Simulation summary

Task: estimate the B3LYP-D4/C-PCM with no outer waters result for [WO(C₄H₄O₆)(OH)(H₂O)](aq) (distorted square pyramidal, doublet, ligand bound by 1 alcohol O and 1 carboxyl O, protonated at alcohol O and carboxyl O; ligand, in any protonation state: L-tartrate).
Answer: d(W–O, ligand alcohol) 1.949 Å, W–O(carboxyl) bond length 2.035 Å, W–oxo bond length 1.715 Å, W–OH bond length 1.941 Å and r(W–O_water) 2.115 Å